Calculated properties

PBEsol+SOC run on W5Ru3 (Pm), on the lattice of W5Mo3 finished: calculated band gap = 0.00 eV
HSE06 run on MgCdZnSe3 (Cm) finished: calculated smallest direct gap = 2.346 eV, hole mass (harmonic mean over directions) = 0.414 m_e
HSE06 run on Sc2HfCdC (P4/mmm) (remark: without LO-TO splitting) finished: top optical phonon = 489 cm⁻¹
PET-OMat-S (machine-learned potential) run on ordered HgSe0.2Te0.8 (R3m) finished: bulk modulus = 33 GPa
LAK run on CsLuO2 (R-3m), on the lattice of CsLaO2 finished: calculated band gap = 2.74 eV
LDA run on ordered Cd0.25Mg0.75O (Cmmm) finished: static permittivity = 13.6
r2SCAN run on NaHg2GaTe4 (I-42m) finished: volume = 34.9 Å³ per atom
HSE06+D3 run on orthorhombic Sb2Se3, -3% biaxial strain in the (100) plane, other dimensions held finished: calculated smallest direct gap = 1.343 eV, energy relative to the unstrained cell = 14.59 meV/atom, mean in-plane stress, positive in tension = -2.991 GPa [measured: unstrained Sb2Se3 (Pnma): smallest direct gap = 1.22 eV]
r2SCAN run on Na2CuPS4 (I-4) finished: mean electron mass = 1.71 electron masses
LDA (VWN) run on VS2 (R-3m) finished: calculated band gap = 0.00 eV
PBEsol run on Ag2CuPS4 (I-4) finished: elastic constant C13 = 65.87 GPa, elastic constant C33 = 85.35 GPa, elastic constant C44 = 14.37 GPa, Poisson's ratio (Hill average) = 0.401, longitudinal speed of sound in a polycrystal = 4.535 km/s, transverse speed of sound in a polycrystal = 1.841 km/s
GW (G0W0 from HSE06) run on CaB2SiS6 (P1) finished: calculated smallest direct gap = 4.533 eV